DFT results

Calculations on gaseous VCl3(NiPr2)⁺ (singlet, cation of: trichloro(diisopropylamido)vanadium) with r2SCAN-D4//ωB97X-D3(BJ) (remark: the ion is at best metastable) yield an E(triplet) − E(singlet) of 0.80 eV. With ωB97M-V//ωB97X-D3(BJ), we obtain for gaseous Pt(OH)(dmap) (name: (1-dimethylamino-2-propoxo)(hydroxo)platinum) an E(triplet) − E(singlet) of 0.42 eV.